{"formula": "Sr2AuP", "sg": "R3m", "xc": "GGA-PBEsol", "remark": "doubtful: it relaxed to a cell whose proportions differ from the given one's by over 8%", "shear modulus (Hill average) [GPa]": 16.73, "Young's modulus (Hill average) [GPa]": 43.18, "Poisson's ratio (Hill average)": 0.291, "longitudinal speed of sound in a polycrystal [km/s]": 3.213, "transverse speed of sound in a polycrystal [km/s]": 1.744, "elastic Debye temperature [K]": 185.6}